Calculations on Al3CrO6 (Pc) with r2SCAN+U yield a net magnetic moment of 0.00 μB/atom.
Calculations on CrSeS (R3m) with r2SCAN+rVV10 yield a net magnetic moment of 0.74 μB/atom.
Calculations on BiMgPtO6 (P42nm) with r2SCAN yield a net magnetic moment of 0.00 μB/atom.
Calculations on FeNiCuGe2 (Pmma) with r2SCAN yield a net magnetic moment of 0.00 μB/atom.
With r2SCAN+U, we obtain for AgCuGaF6 (C2/c) a net magnetic moment of 0.00 μB/atom.
Calculations on C6H20CuNiO16 (P-1) with r2SCAN+U+rVV10 yield a net magnetic moment of 0.07 μB/atom.
With r2SCAN+rVV10, we obtain for C5H9Cl2O3V (C2/c) a net magnetic moment of 0.00 μB/atom.
With r2SCAN, we obtain for Ba2EuTaO6 (R-3) a net magnetic moment of 0.60 μB/atom.
Calculations on Gd2Ni12As7 (P-6) with r2SCAN yield a net magnetic moment of 0.01 μB/atom.
With r2SCAN, we obtain for YIrO4 (P21/c) a net magnetic moment of 0.00 μB/atom.
With r2SCAN+rVV10, we obtain for K4LiPa3Se8 (R-3m) a net magnetic moment of 0.25 μB/atom.
With r2SCAN, we obtain for EuZnB5O10 (P21/c) a net magnetic moment of 0.35 μB/atom.